Compound & Symmetry & Theory & Result \\
\hline
CoFe$_2$F$_6$ (cobalt iron fluoride) & P4$_2$/mnm, No. 136 & r2SCAN+U & largest atomic magnetic moment 3.46 Bohr magnetons; saturation magnetization 0.00 T; min(E$_{non}$-FM) − E$_{FM}$ -18 meV per magnetic atom \\
Fe6PtGa & P4/mmm & DFT (r2SCAN) & volume per atom 12.7 A^3/atom \\
LuYO3 & Cm & hybrid DFT (HSE06) & theoretical energy gap 5.51 eV \\
SrCaCoH5 & Imm2 & DFT (r2SCAN) & magnetic moment per atom 0.00 μB/atom \\
Na$_3$Al$_7$P$_8$ (sodium aluminum phosphide) & P3m1, No. 156 & r2SCAN+rVV10 & volume per atom 21.1 A^3/atom \\
Cu$_5$Mn$_4$F$_{18}$ (copper manganese fluoride) & C2, No. 5 & DFT (r2SCAN) & theoretical energy gap 0.10 eV \\
IrPS & Pca21 & r2SCAN+rVV10 & volume per atom 15.1 A^3/atom \\
Rb6SnI10 & P-31c & hybrid DFT (HSE06) & theoretical direct band gap 1.46 eV \\
K$_2$Se (potassium selenide) & Pnma, No. 62 & hybrid DFT (HSE06) & theoretical direct band gap 2.96 eV \\
CsRb4AgBi2 & R-3m & r2SCAN+rVV10 & density ρ 4.83 g/cc; energy of cohesion 2.01 eV/atom \\
Ti$_3$As$_2$Te$_2$ & R$\bar{3}$m, No. 166 & anisotropic Eliashberg theory in PBEsol & anisotropic Eliashberg T$_c$ 0.6 K \\
Li$_3$VO$_4$ (lithium vanadium oxide) & P6$_3$mc, No. 186 & an optimally tuned hybrid (PBE-based) & theoretical smallest vertical gap minus fundamental gap at the optimally tuned hybrid level 0.02 eV; tuned short-range Hartree–Fock exchange fraction 25.8 %; second central moment of the Wannier function used in the tuning procedure 0.99 Å² \\